Calculated properties

| formula | system | method | remark | shortest bond length Zn-O [Å] | longest bond length Zn-O [Å] | bond length Zn-O (to the adsorbate) [Å] |
|---|---|---|---|---|---|---|
| bare amorphous InGaZnO4 | surface Zn atom (bonded to 3 O, and to O of the adsorbate; 1.7 Å below the adsorbate-free surface's top heavy atom) beside intact adsorbed RuO4, coverage 0.86 per nm² | r²SCAN+rVV10 | one small patch, and a learned potential made the glass | 1.91 | 1.97 | 2.03 |